Simulation summary

With HSE12, we obtain for a neutral Sc interstitial in InCuSc [P6₃/mmc, No. 194] (36-atom supercell) a mean density of states in a window of roughly ±0.4 eV centred on E_F of 0.427 states/eV per atom.